DFT results

formula & symmetry & system & theory & result \\
\hline
cubic ordered CaTe0.75Se0.25 & Pm-3m, No. 221 & lead on the calcium site (next to 2 Se and 4 Te), 1 of 16 replaced & PBE+D3(BJ) & calculated maximum bandgap in the neighbourhood of the Fermi energy 1.633 eV; calculated E_LUMO − E_HOMO 1.633 eV \\
trigonal Cd2MgSeTe2 & P3m1, No. 156 & (11-20) facet, 9.1 Å thick layer & PBEsol & calculated direct band gap 1.512 eV \\
monoclinic La4AgAuCu2Se8 & P2, No. 3 & - & SevenNet-0 (machine-learned potential) & V/N 25 Å3/atom \\
monoclinic CdHfRe2Fe2 & Pm, No. 6 & - & r2SCAN & magnetic moment 0.7 μ_B/atom \\